Computed values

## Na₂GaH₅ [P4/mmm, No. 123]
PBEsol results
remark: without LO-TO splitting
highest phonon wavenumber at q = 0 (without LO–TO splitting): 1682 1/cm

## PbTi₃O₇ [P2₁/m, No. 11], -1.5% uniaxial strain along [010]
r²SCAN results
unit-cell parameter a: 6.645 Å
lattice constant b: 3.757 Å
c: 10.85 Å
volumetric mass density: 5.737 g cm⁻³
⟨dNN⟩: 1.907 Å
d_min(Ti–first shell): 1.771 Å
observed: unstrained PbTi3O7 (monoclinic, P21/m): density = 5790 kg/m³, or 5.79 g/cm³

## Au₃InSb₂ [Cmcm, No. 63]
HSE06 results
density of states within about 0.4 eV of the Fermi energy: 0.313 states/eV per atom

## NiWO4 [P2/c], -1% biaxial strain in the (010) plane
HSE06 results
E_onset (α = 10 μm⁻¹): 4.506 eV
reflectance R at λ = 589 nm: 16.51 %
n(589 nm): 2.369
absorption index k at 589 nm: 0.000
n(193 nm): 2.305
absorption index k at 193 nm: 1.360

## Ca₇In₃O₂ [Cmmm, No. 65]
r²SCAN results
V/N: 24 Å³ per atom

## LiIrF6 [R-3m]
HSE06 results
magnetic moment per atom: 0.2 Bohr magnetons per atom

## Y₅TiZn₆ [Immm, No. 71]
r2SCAN+D3(BJ)-ATM results
E_f: -0.3 eV/atom

## BaAuLiGe2 [I-4m2]
r²SCAN results
volumetric mass density: 7.238 g cm⁻³
⟨dNN⟩: 2.774 Å
unit-cell parameter a: 4.571 Å
c: 10.69 Å
mean distance d_avg of the 4 nearest atoms from the Li site: 2.688 Å